{"formula": "GeSi₇", "sg": "I4̄2m, No. 121", "xc": "GFN1-xTB (tight binding)", "shear modulus (VRH average) [GPa]": 44.99, "polycrystalline Young's modulus (Hill) [GPa]": 114.0, "elastic modulus C11 [GPa]": 125.9, "elastic modulus C12 [GPa]": 59.54, "elastic modulus C13 [GPa]": 59.86}